{"formula": "low-density amorphous InGaZnO4 (4.75 g/cm³)", "case": "O atom (bonded to 3 In and 1 Zn at 2.10 to 2.43 Å), sample 3, generated by quenching, no defect introduced", "xc": "LAK on r2SCAN geometries", "remark": "such values missed their lab check; a learned potential made the glass", "quadrupole coupling C_Q of ¹⁷O [MHz]": 2.79}
{"formula": "a-In–Ga–Zn–O with cation ratio In:Ga:Zn = 2:1:1", "case": "O atom (bonded to 1 In and 2 Ga at 1.85 to 2.15 Å), sample 5, generated by quenching, no defect introduced", "xc": "LAK on r2SCAN geometries", "remark": "such values missed their lab check; a learned potential made the glass", "quadrupole coupling C_Q of ¹⁷O [MHz]": 5.67}
{"formula": "a-In–Ga–Zn–O with cation ratio In:Ga:Zn = 1:3:2", "case": "O atom (bonded to 2 In and 1 Ga; 2.90 Å from the defect) at an O vacancy holding two H (charge +2; as one H on metal and a hydroxyl; the missing O was bonded to 2 In and 1 Ga; nearest metals Ga at 1.9 Å, In at 2.1 Å, In at 2.2 Å, Ga at 3.2 Å and Ga at 3.2 Å)", "xc": "LAK on r2SCAN geometries", "remark": "such values missed their lab check; a learned potential made the glass", "quadrupole coupling C_Q of ¹⁷O [MHz]": 4.68}
{"formula": "Ga-Zn-O in the amorphous phase (Ga:Zn at. ratio 5:1)", "case": "O atom (bonded to 3 Ga; 2.31 Å from the defect) at interstitial H (charge +1; as a hydroxyl; nearest metals Ga at 2.3 Å, Ga at 2.4 Å, Ga at 2.5 Å, Ga at 2.5 Å and Ga at 3.1 Å)", "xc": "HSE06 on r2SCAN geometries", "remark": "such values missed their lab check; a learned potential made the glass", "quadrupole coupling C_Q of ¹⁷O [MHz]": 4.78}
{"formula": "In-Ga-O in the amorphous phase (In:Ga at. ratio 2:1)", "case": "O atom (bonded to 3 In; 3.04 Å from the defect) at an O vacancy (charge 0; the missing O was bonded to 4 In; nearest metals In at 1.9 Å, In at 2.1 Å, In at 2.2 Å, In at 2.6 Å and In at 3.6 Å)", "xc": "r²SCAN", "remark": "such values missed their lab check; a learned potential made the glass; it may ionize in a larger cell", "quadrupole coupling C_Q of ¹⁷O [MHz]": 5.38, "field-gradient asymmetry η": 0.63}
{"formula": "In-Ga-O in the amorphous phase (In:Ga at. ratio 1:1)", "case": "O atom (bonded to 1 In and 2 Ga; 3.22 Å from the defect) at an O vacancy (charge +2; the missing O was bonded to 2 In and 1 Ga; nearest metals In at 2.2 Å, In at 2.4 Å, Ga at 2.8 Å, Ga at 3.1 Å and Ga at 3.4 Å)", "xc": "HSE06 on r2SCAN geometries", "remark": "such values missed their lab check; a learned potential made the glass; includes a lasting rearrangement of the glass", "quadrupole coupling C_Q of ¹⁷O [MHz]": 4.74}
{"formula": "a-In–Ga–Zn–O with cation ratio In:Ga:Zn = 5:1:3", "case": "O atom (neighbours Ga at 1.85 Å (which has 4 O), In at 2.06 Å (4 O), In at 2.14 Å (5 O); 2.52 Å from the defect) at an O vacancy (charge 0; the missing O was bonded to 4 In; nearest metals In at 1.8 Å, In at 2.2 Å, In at 2.3 Å, In at 2.5 Å and In at 3.7 Å)", "xc": "r²SCAN", "remark": "such values missed their lab check; a learned potential made the glass", "quadrupole coupling C_Q of ¹⁷O [MHz]": 6.33, "field-gradient asymmetry η": 0.34}
{"formula": "a-In–Ga–Zn–O with cation ratio In:Ga:Zn = 1:2:1", "case": "O atom (bonded to 2 In and 1 Ga; 3.98 Å from the defect) at an O vacancy holding one H (charge +1; as H on metal; the missing O was bonded to 1 In and 2 Ga; nearest metals Ga at 1.9 Å, In at 2.0 Å, Ga at 2.9 Å, In at 3.1 Å and Zn at 3.3 Å)", "xc": "HSE06 on r2SCAN geometries", "remark": "such values missed their lab check; a learned potential made the glass; includes a lasting rearrangement of the glass; the sign means little, as η is near 1", "quadrupole coupling C_Q of ¹⁷O [MHz]": 5.50}
{"formula": "a-In–Ga–Zn–O with cation ratio In:Ga:Zn = 1:1:2", "case": "O atom (neighbours Zn at 1.92 Å (which has 4 O), Zn at 1.96 Å (3 O), In at 2.17 Å (5 O), In at 2.29 Å (6 O); 3.41 Å from the defect) at an O vacancy holding one H (charge -1; as H on metal; the missing O was bonded to 1 In, 1 Ga and 2 Zn; nearest metals Zn at 1.9 Å, Zn at 1.9 Å, In at 2.5 Å, Ga at 2.9 Å and In at 3.4 Å)", "xc": "HSE06 on r2SCAN geometries", "remark": "such values missed their lab check; a learned potential made the glass; it may ionize in a larger cell; metals trap two of the electrons, and in HSE06 such forms are almost never as stable as charge +1; includes a lasting rearrangement of the glass", "quadrupole coupling C_Q of ¹⁷O [MHz]": 2.27, "field-gradient asymmetry η": 0.24}